Calculated properties

- LaBe3P3 (Pnma): DFT (r2SCAN) mean net atomic charge of La from Bader analysis 1.71 e, mean net atomic charge of Be from Bader analysis 1.60 e, mean net atomic charge of P from Bader analysis -2.17 e
- Sc2AsSe (R-3m): DFT (r2SCAN) mean net atomic charge of Sc from Bader analysis 1.64 e, mean net atomic charge of As from Bader analysis -1.83 e, mean net atomic charge of Se from Bader analysis -1.46 e
- Y2MoRu5B2 (P4/mbm): DFT (r2SCAN) mean net atomic charge of Y from Bader analysis 1.62 e, mean net atomic charge of Mo from Bader analysis 0.60 e, mean net atomic charge of Ru from Bader analysis -0.61 e, mean net atomic charge of B from Bader analysis -0.40 e
- LaMg4Ge2 (P42/mnm): DFT (r2SCAN) mean net atomic charge of La from Bader analysis 1.40 e, mean net atomic charge of Ge from Bader analysis -2.91 e
- TaV3Ga2 (C2/m): DFT (r2SCAN) mean net atomic charge of Ta from Bader analysis 0.35 e, mean net atomic charge of V from Bader analysis 0.40 e, mean net atomic charge of Ga from Bader analysis -0.77 e
- YNi3Ga2 (Cmmm): DFT (r2SCAN) mean net atomic charge of Y from Bader analysis 1.70 e, mean net atomic charge of Ni from Bader analysis -0.49 e, mean net atomic charge of Ga from Bader analysis -0.11 e
- V6CuAl5 (Immm): DFT (r2SCAN) mean net atomic charge of V from Bader analysis 0.29 e, mean net atomic charge of Cu from Bader analysis -1.44 e, mean net atomic charge of Al from Bader analysis -0.06 e
- NaTl2Br3 (Immm): r2SCAN+rVV10 mean net atomic charge of Na from Bader analysis 0.88 e, mean net atomic charge of Tl from Bader analysis 0.66 e, mean net atomic charge of Br from Bader analysis -0.73 e
- CsB3S5 (P212121): DFT (r2SCAN) mean net atomic charge of Cs from Bader analysis 0.87 e, mean net atomic charge of B from Bader analysis 1.71 e, mean net atomic charge of S from Bader analysis -1.20 e
- In2NpBr6 (P21/c): r2SCAN+U mean net atomic charge of In from Bader analysis 0.77 e, mean net atomic charge of Np from Bader analysis 2.15 e, mean net atomic charge of Br from Bader analysis -0.62 e
- Nb3CS3 (P21/m): DFT (r2SCAN) mean net atomic charge of Nb from Bader analysis 1.65 e, mean net atomic charge of C from Bader analysis -1.91 e, mean net atomic charge of S from Bader analysis -1.01 e
- Zr6Zn5In (Immm): DFT (r2SCAN) mean net atomic charge of Zr from Bader analysis 1.05 e, mean net atomic charge of Zn from Bader analysis -1.03 e, mean net atomic charge of In from Bader analysis -1.15 e
- Co3Ni2Pt2 (C2/m): DFT (r2SCAN) mean net atomic charge of Co from Bader analysis 0.37 e, mean net atomic charge of Ni from Bader analysis 0.19 e, mean net atomic charge of Pt from Bader analysis -0.74 e
- PbZn2F6 (P-31m): DFT (r2SCAN) mean net atomic charge of Pb from Bader analysis 1.66 e, mean net atomic charge of Zn from Bader analysis 1.51 e, mean net atomic charge of F from Bader analysis -0.78 e
- B2 TbCd: DFT (r2SCAN) mean net atomic charge of Tb from Bader analysis 1.35 e, mean net atomic charge of Cd from Bader analysis -1.35 e
- Ti6Cr7 (R-3m): DFT (r2SCAN) mean net atomic charge of Ti from Bader analysis 0.89 e, mean net atomic charge of Cr from Bader analysis -0.76 e
- V2W3Cr (Cmmm): DFT (r2SCAN) mean net atomic charge of V from Bader analysis 0.75 e, mean net atomic charge of W from Bader analysis -0.57 e, mean net atomic charge of Cr from Bader analysis 0.23 e
- LiSr3BiO6 (C2/c): DFT (r2SCAN) mean net atomic charge of Li from Bader analysis 0.91 e, mean net atomic charge of Sr from Bader analysis 1.60 e, mean net atomic charge of Bi from Bader analysis 2.51 e, mean net atomic charge of O from Bader analysis -1.37 e
- Y3Pd4Si4 (Immm): DFT (r2SCAN) mean net atomic charge of Y from Bader analysis 1.79 e, mean net atomic charge of Pd from Bader analysis -1.15 e, mean net atomic charge of Si from Bader analysis -0.19 e
- Ba3Rh4Ga4 (I-43m): DFT (r2SCAN) mean net atomic charge of Ba from Bader analysis 1.18 e, mean net atomic charge of Rh from Bader analysis -0.86 e, mean net atomic charge of Ga from Bader analysis -0.02 e
- Sc5NbGa6 (C2/m): DFT (r2SCAN) mean net atomic charge of Sc from Bader analysis 1.32 e, mean net atomic charge of Nb from Bader analysis 0.35 e, mean net atomic charge of Ga from Bader analysis -1.16 e
- C8H7F3O (P212121): r2SCAN+rVV10 mean net atomic charge of C from Bader analysis 0.27 e, mean net atomic charge of H from Bader analysis 0.15 e, mean net atomic charge of O from Bader analysis -1.18 e, mean net atomic charge of F from Bader analysis -0.68 e
- BaLa4Ag5 (P4/mmm): DFT (r2SCAN) mean net atomic charge of Ba from Bader analysis 1.10 e, mean net atomic charge of La from Bader analysis 1.33 e, mean net atomic charge of Ag from Bader analysis -1.29 e
- Ba2Zr2O5 (Imma): DFT (r2SCAN) mean net atomic charge of Ba from Bader analysis 1.44 e, mean net atomic charge of Zr from Bader analysis 2.07 e, mean net atomic charge of O from Bader analysis -1.40 e
- LiVO(CO3) (P21/c): r2SCAN+U mean net atomic charge of Li from Bader analysis 0.92 e, mean net atomic charge of V from Bader analysis 1.94 e, mean net atomic charge of C from Bader analysis 2.35 e, mean net atomic charge of O from Bader analysis -1.30 e
- HgCd2F6 (P42/mnm): DFT (r2SCAN) mean net atomic charge of Hg from Bader analysis 1.36 e, mean net atomic charge of Cd from Bader analysis 1.52 e, mean net atomic charge of F from Bader analysis -0.73 e
- Mg3Rh2IrSn3 (P-62m): DFT (r2SCAN) mean net atomic charge of Mg from Bader analysis 1.59 e, mean net atomic charge of Rh from Bader analysis -1.21 e, mean net atomic charge of Ir from Bader analysis -2.30 e, mean net atomic charge of Sn from Bader analysis -0.02 e
- LaPd2 (P6/mmm): DFT (r2SCAN) mean net atomic charge of La from Bader analysis 1.63 e, mean net atomic charge of Pd from Bader analysis -0.81 e
- Mn7Pd9 (I4/mmm): DFT (r2SCAN) mean net atomic charge of Mn from Bader analysis 0.82 e, mean net atomic charge of Pd from Bader analysis -0.64 e
- CaAgBiTe3 (P21/m): r2SCAN+rVV10 mean net atomic charge of Ag from Bader analysis 0.03 e, mean net atomic charge of Ca from Bader analysis 1.48 e, mean net atomic charge of Bi from Bader analysis 0.88 e, mean net atomic charge of Te from Bader analysis -0.80 e
- Sr2Ni3AgAs4 (P-4m2): DFT (r2SCAN) mean net atomic charge of Sr from Bader analysis 1.40 e, mean net atomic charge of Ni from Bader analysis -0.06 e, mean net atomic charge of Ag from Bader analysis -0.08 e, mean net atomic charge of As from Bader analysis -0.63 e
- Cs3CrSe4 (Aem2): r2SCAN+rVV10 mean net atomic charge of Cs from Bader analysis 0.78 e, mean net atomic charge of Cr from Bader analysis 1.21 e, mean net atomic charge of Se from Bader analysis -0.89 e